Calculated properties

Within r2SCAN meta-GGA, the (201) surface of tetragonal Y2MgGa2 (P4/mbm) is found to have an E_vac − E_F of 3.8 eV.
The (001) surface of tetragonal Hg5Ga2Te8 (P-4m2) was studied in GGA-PBE, where its E_vac − E_F equals 5.0 eV.
HfO2: monoclinic HfO2 with 1 F, 1 La and 1 O added, and 1 Hf removed, in charge state −2, structure fdbc9c was studied in PBEsol, where its energy difference ΔE with respect to the starting configuration equals 0.72 eV.
Within r2SCAN meta-GGA, the (112) surface of tetragonal BaY2BeO5 (I4/mcm) is found to have an E_surf of 1.1 J m⁻².
Within GGA-PBE, the (110) surface of cubic Ba3BiO (Pm-3m) is found to have an E_vac − E_F of 2.4 eV.
Within RPBE, Cu3Ag/Rh(111) under −1% strain is found to have a d-band centre (ε_d) of -2.10 eV and a lowest energy of exchange with the subsurface layer of 0.53 eV.
The (001) surface of tetragonal KSrFe4As4 (P4/mmm) was studied in PET-MAD (on structures that it relaxed, not DFT), where its N2 dissociation barrier starting from the gas-phase molecule, with energies and relaxed structures from a machine-learned interatomic potential equals 3.65 eV and its activation energy for N2* dissociation (ML potential energies and geometries) equals 3.91 eV.
CsNi4Ga2Se2 (P4/mmm) (no spin) was studied in GGA-PBE, where its computed band gap equals 0.0 eV.
tetragonal HfCu2 (I4/mmm) was studied in r2SCAN meta-GGA, where its mass density equals 11.45 g cm⁻³, its cohesive energy equals 4.86 eV per atom and its total DOS at the Fermi energy equals 0.46 per eV per atom.
Within vdW-DF3-opt2, rhombohedral LaThI6 (R3) is found to have a cell volume per atom of 43 Å3/atom.
Within r2SCAN meta-GGA, the (110) surface of orthorhombic LaPd2Si (Pnma) is found to have an E_surf of 1.1 J m⁻².
Within RPBE harmonic vibrations, Ir3Zn/Os/Ir(111) at +2% strain, 210 °C is found to have an adsorbate–substrate stretch frequency of on-top CO of 499 cm-1 and a wavenumber of the C–O stretching vibration of CO adsorbed atop of 2019 cm-1.
trigonal LiY3Br2 (P-3m1) was studied in r2SCAN meta-GGA, where its cell volume per atom equals 27 Å3/atom.
Within HSE06 hybrid DFT, tetragonal AgZn2AlSe4 (I-42m) is found to have a computed band gap of 2.3 eV.
Y2Ir2Cd (Immm) was studied in r2SCAN meta-GGA, where its mass density equals 10.49 g cm⁻³, its energy above the convex hull of competing phases equals -34 meV atom⁻¹, its cohesive energy equals 5.47 eV per atom and its total DOS at the Fermi energy equals 0.60 per eV per atom.
Within r2SCAN+rVV10, LaHCl (R-3m) is found to have a cell volume per atom of 22 Å3/atom.